Ti₂Ni₂In in P4₂/mnm, r²SCAN geometry; r2SCAN + SOC + Boltzmann transport with a constant mean free path (remark: the same calculation in r2SCAN missed its lab check; so anisotropic that a polycrystal's value can lie far from the mean); ordinary low-field Hall coefficient RH for B ∥ a at 295 K (negative for electrons) 4.60 ×10⁻¹⁰ m³/C; normal Hall coefficient at 295 K in a weak magnetic field parallel to c (negative for n-type conduction) 6.10 ×10⁻¹⁰ m³/C; ordinary Hall effect (OHE) coefficient averaged over orientations at 295 K (weak field, negative for electrons) 5.10 ×10⁻¹⁰ m³/C
tetragonal TiIr, r²SCAN geometry; LAK + Boltzmann transport with a constant relaxation time (remark: the same calculation in r2SCAN missed its lab check on Hall coefficients for a constant mean free path; the lattice has imaginary phonons at 295 K in one or more functionals; the mean Hall coefficient's sign depends on the scattering that is assumed); ordinary low-field Hall coefficient RH for B ∥ a at 295 K (negative for electrons) 0.755 ×10⁻¹⁰ m³/C; normal Hall coefficient at 295 K in a weak magnetic field parallel to c (negative for n-type conduction) 0.428 ×10⁻¹⁰ m³/C; ordinary Hall effect (OHE) coefficient averaged over orientations at 295 K (weak field, negative for electrons) 0.646 ×10⁻¹⁰ m³/C
Heusler Cu₂ZrAl in Fm3̄m; RPBE + Boltzmann transport with electron-phonon scattering (remark: the same calculation in r2SCAN missed its lab check on Hall coefficients for a constant mean free path); ordinary low-field Hall coefficient RH at 295 K (negative for electrons) -2.41 ×10⁻¹⁰ m³/C; Hall mobility limited by electron-phonon scattering at T = 295 K 14 cm²/Vs
MoIr₃ in P6₃/mmc, r²SCAN geometry; PBEsol + Boltzmann transport with a constant mean free path (remark: the same calculation in r2SCAN missed its lab check; a component's sign depends on the scattering that is assumed); ordinary low-field Hall coefficient RH for B ∥ a at 295 K (negative for electrons) -0.245 ×10⁻¹⁰ m³/C; normal Hall coefficient at 295 K in a weak magnetic field parallel to c (negative for n-type conduction) 1.88 ×10⁻¹⁰ m³/C; ordinary Hall effect (OHE) coefficient averaged over orientations at 295 K (weak field, negative for electrons) 0.464 ×10⁻¹⁰ m³/C